First-principles data

crystal; system; theory; remark; shortest bond length O-Al [Å]; longest bond length O-Al [Å]; bond length O-Si (to the adsorbate) [Å]
bare α-Al2O3(0001); "surface O atom (bonded to 3 Al, and to Si of the adsorbate; level with the adsorbate-free surface's top heavy atom; one of 3 alike) beside reacted SiCl2 (split into Si (on O) and 2 × Cl (on Al)), coverage 0.73 per nm²"; r2SCAN+rVV10; other products may be lower; 1.88; 2.13; 1.81